Calculated properties

LaYO3 (P3m1, trigonal), -1.5% biaxial strain in the (0001) plane | sX-LDA | calculated smallest direct gap: 5.791 eV
Cs2Li4BiSb (Pmm2, orthorhombic) | HSEsol+SOC | calculated smallest direct gap: 0.932 eV | Voigt–Reuss–Hill shear modulus: 10.26 GPa | E_Hill: 25.50 GPa | Poisson's ratio (Voigt–Reuss–Hill average): 0.242 | longitudinal wave speed cL in a polycrystal: 2.709 km/s | speed of sound (shear waves, polycrystal): 1.580 km/s
Ba2SeH2 (I4/mmm, tetragonal), +1% biaxial strain in the (100) plane | HSE06 | calculated smallest direct gap: 2.888 eV | strain energy: 1.287 meV/atom | mean in-plane stress (negative in compression): 0.832 GPa
Mg2Zn3Se4Te (Imm2, orthorhombic), at 4 GPa | TPSSh | calculated smallest direct gap: 2.374 eV
Ga7P2As5 (R3m) | r2SCAN | calculated smallest direct gap: 1.242 eV
In3Ga5P2As6 (R3m, rhombohedral), +1.6% biaxial strain in the (0001) plane, other dimensions held | HSE06 | calculated smallest direct gap: 0.516 eV | strain energy: 6.202 meV/atom | mean in-plane stress (negative in compression): 2.462 GPa
Cs3K2AuSb2 (R-3m, rhombohedral), +2.4% biaxial strain in the (0001) plane | HSE06 | calculated smallest direct gap: 1.824 eV
Sc2CSe (P63/mmc, hexagonal), on the lattice of Y2CSe | HSE06 | calculated smallest direct gap: 1.613 eV
Mg3Zn2S3Se2 (R3m, rhombohedral), -2.25% uniaxial strain along [1-100], other dimensions held | HSE06 | calculated smallest direct gap: 3.173 eV
Cs2InScS4 (P-3m1, trigonal), on the lattice of Rb2InScS4 | LAK | calculated smallest direct gap: 2.770 eV
Ba2InO3Br (P4/nmm, tetragonal), +2% biaxial strain in the (001) plane | HSE06 | calculated smallest direct gap: 3.622 eV
NaNCO (R-3, rhombohedral), on the lattice of AgNCO | AM05 | calculated smallest direct gap: 5.010 eV